First-principles data

We ran optB88-vdW//rev-vdW-DF2 on Mo(CO)6 adsorbed on Mo(110) with a precoverage of 9.1 NH nm⁻² (surface cell area 1.75 nm²) (remark: the same calculation in rev-vdW-DF2 missed its lab check on clean surfaces) and found that its E_ad (negative = bound) is -3.60 eV and its ΔE_ads relative to the clean surface (positive = weaker adsorption) is 0.80 eV.